ZnPdBaSb2 (P4/nmm) by r2SCAN+rVV10 => absorption of a small sphere in water (400 to 700 nm) 15 μm²/μm³, absorption of a small sphere in water (700 to 1350 nm) 7.3 μm²/μm³